Calculated properties

- Co1 Si1 Ti1 in Pnma, no. 62: PBE (remark: doubtful: it includes the strain energy of another functional's geometry) formation enthalpy -0.79 eV per atom
- Ge2 Ni2 Pd1 Ru1 Si2 in Pm, no. 6, (1,1) superlattice: r2SCAN+rVV10 formation enthalpy -0.43 eV per atom